First-principles data

According to ωB97M-V//PBE0-D3(BJ), the gas-phase reaction ZnMe(SiMe3) → ZnMe + SiMe3 has a bond dissociation enthalpy, ΔH_298 of 285.9 kJ mol⁻¹, a Gibbs free energy change of the reaction at 298 K and 1 bar of 240 kJ mol⁻¹, a Gibbs free energy change of the reaction at 500 K and 1 bar of 206 kJ mol⁻¹ and a Gibbs free energy change of the reaction at 700 K and 1 bar of 174 kJ mol⁻¹.